Q: What does hybrid DFT (HSE06) give for CrRb2F5 (space group No. 123)?
A: The decrease in HSE06 Eg on switching to the FM configuration is 0.61 eV and the HSE06 electronic gap with all magnetic moments aligned parallel is 4.50 eV.

Q: What does DFT (r2SCAN) give for Rh2CaAs2 (space group No. 139)?
A: The density ρ is 7.28 g cm⁻³, the atomisation energy per atom is 4.58 eV/atom and the density of states at the Fermi energy is 0.51 per eV per atom.

Task: estimate the DFT (r2SCAN) result for NaRuP2O8 (space group No. 148).
Answer: average volume per atom 13 Å³/atom

Task: estimate the DFT (PBE) result for Al2NiY (space group No. 63).
Answer: density ρ 4.67 g cm⁻³, energy above the convex hull of competing phases -38 meV per atom, atomisation energy per atom 4.61 eV/atom and density of states at the Fermi energy 0.43 per eV per atom

Q: What does r2SCAN+rVV10 give for CsSb4O6I (space group No. 191)?
A: The K0 is 32 GPa.

Task: estimate the DFT (PBE) result for Ta2HfB6 (space group No. 12).
Answer: density ρ 11.83 g cm⁻³, energy above the convex hull of competing phases 1 meV per atom, atomisation energy per atom 7.46 eV/atom and density of states at the Fermi energy 0.25 per eV per atom

Q: What does PBEsol+DMFT at 600 K with a fixed double counting give for Al2Mn8WV3Si2 (space group No. 123) (double counting: fixed, kelvin: 600)?
A: The smaller of the magnetic-ion shares of the valence and conduction band edge states in DMFT, taken as 0 when no gap exists or a wide band sets it is 0.0 %.

Q: What does DFT (r2SCAN) give for ThSr6O8 (space group No. 225)?
A: The calculated band gap is 4.0 eV.